{"formula": "Ti-Nb-Mn-Sn compound Ti4Nb2Mn6Sn", "sg": "R-3m", "xc": "r²SCAN", "volumetric mass density [g/cm^3]": 6.71, "E_coh per atom [eV/atom]": 4.28, "D(E_F) [per eV per atom]": 0.76}
{"formula": "lanthanum yttrium phosphide LaY2P3", "sg": "Immm", "xc": "r²SCAN+rVV10", "volumetric mass density [g/cm^3]": 4.65, "energy above the convex hull of competing phases [meV/atom]": 27, "E_coh per atom [eV/atom]": 5.76, "D(E_F) [per eV per atom]": 0.06}
{"formula": "copper hafnium oxide Cu2HfO3", "sg": "P63cm", "xc": "r²SCAN", "volumetric mass density [g/cm^3]": 7.29, "energy above the convex hull of competing phases [meV/atom]": 112, "E_coh per atom [eV/atom]": 5.82}
{"formula": "calcium beryllium arsenide CaBe2As2", "sg": "P-3m1", "xc": "r²SCAN", "volumetric mass density [g/cm^3]": 3.92, "energy above the convex hull of competing phases [meV/atom]": -105, "E_coh per atom [eV/atom]": 3.84}